Calculated properties

We ran HSE06 on Ag2MgSiTe4 (I-42m) and found that its computed minimum direct band gap is 1.43 eV, its computed E_gap with SO coupling is 1.21 eV, its crystal density is 5.15 g/cm3 and its energy relative to competing phases is 7 meV per atom. We ran HSE06 on Cs₃OCl (Pnma) and found that its computed minimum direct band gap is 2.91 eV and its computed E_gap with SO coupling is 2.88 eV.